Calculated properties

* C12H19BO3 (P-1): r2SCAN+rVV10 electron mass (at 3° from a) 1.7 m_e, electron mass (at 8° from [01−1]) 7.8 m_e, electron mass (at 16° from [1−1−1]) 35 m_e
* Sr3Y2UN6 (C2/m, No. 12): r²SCAN electron mass (at 8° from the normal to the ab plane) 2.8 m_e, electron mass (along b) 3.2 m_e, electron mass (at 8° from a) 3.5 m_e
* Li2ScInS4 (P2/m): r²SCAN electron mass (at 2° from a) 0.26 m_e, electron mass (along b) 0.54 m_e, electron mass (at 2° from the normal to the ab plane) 10 m_e
* BaTeO3 (barium tellurite) (Pnma, No. 62): r²SCAN electron mass (along a) 1.5 m_e, electron mass (along b) 1.6 m_e, electron mass (along c) 5.1 m_e
* AgPS3 (C2/m): r²SCAN electron mass (at 19° from [101]) 1.1 m_e, electron mass (along b) 1.1 m_e, electron mass (at 12° from [10−1]) 2.9 m_e
* NiRuF6 (R-3, No. 148): r2SCAN+U electron mass (in the ab plane) 14 m_e, electron mass (along c) 38 m_e
* RaLaFeO4 (I4mm, No. 107): r2SCAN+U electron mass (in the ab plane) 26 m_e, electron mass (along c) 34 m_e
* CaAu2F8 (P4/mcc, No. 124): r²SCAN electron mass (in the ab plane) 3.8 m_e, electron mass (along c) 1.3 m_e
* RbSc2Br6 (C2/m): r2SCAN+rVV10 electron mass (normal to the bc plane) 2.0 m_e, electron mass (along b) 12 m_e, electron mass (along c) 33 m_e
* K2PdF5 (P4/mmm): r²SCAN electron mass (in the ab plane) 4.8 m_e, electron mass (along c) 0.67 m_e
* Na2CeCrF8 (P-1): r2SCAN+U electron mass (at 5° from [10−1]) 1.5 m_e, electron mass (at 18° from a) 17 m_e
* Na3CeY2Se6 (C2/m, No. 12): r2SCAN+rVV10 electron mass (along b) 0.78 m_e, electron mass (at 3° from a) 0.79 m_e, electron mass (at 3° from the normal to the ab plane) 0.83 m_e
* DyTmH2Cl4 (P-6m2, No. 187): r2SCAN+rVV10 electron mass (in the ab plane) 2.3 m_e, electron mass (along c) 7.2 m_e
* Ca2(SO3)(SO4) (P-1, No. 2): r²SCAN electron mass (at 27° from [111]) 1.5 m_e, electron mass (at 27° from [10−1]) 1.9 m_e, electron mass (at 10° from [1−11]) 4.1 m_e
* PmCl2F (R3m, No. 160): r2SCAN+rVV10 electron mass (in the ab plane) 0.98 m_e, electron mass (along c) 2.0 m_e
* Cr3Sb(PO4)4 (Pm): r2SCAN+U electron mass (along a) 3.1 m_e, electron mass (along b) 3.8 m_e
* C15H10CsNO4 (P2_1, No. 4): r2SCAN+rVV10 electron mass (along b) 8.2 m_e, electron mass (along a) 40 m_e
* Na2BeH4 (Pnma): r²SCAN electron mass (along a) 0.55 m_e, electron mass (along c) 0.59 m_e, electron mass (along b) 0.81 m_e
* Rb3MnCl5 (I4/mcm): r2SCAN+U+rVV10 electron mass (in the ab plane) 26 m_e, electron mass (along c) 25 m_e
* CaBiO3 (C2/m, No. 12): r²SCAN electron mass (at 3° from the normal to the ab plane) 0.27 m_e, electron mass (along b) 0.56 m_e, electron mass (at 3° from a) 0.84 m_e
* TlHfS2Cl (P21/m): r2SCAN+rVV10 electron mass (along b) 0.32 m_e, electron mass (at 3° from a) 6.5 m_e
* V2O3F3 (P1, No. 1): r2SCAN+U electron mass (at 18° from [111]) 2.8 m_e, electron mass (at 10° from [01−1]) 3.6 m_e, electron mass (at 9° from the normal to the bc plane) 4.4 m_e
* BaRhV2O8 (P-3, No. 147): r²SCAN electron mass (in the ab plane) 14 m_e
* SmDy2YN4 (P2/m, No. 10): r²SCAN electron mass (along b) 0.18 m_e, electron mass (across that direction) 0.19 m_e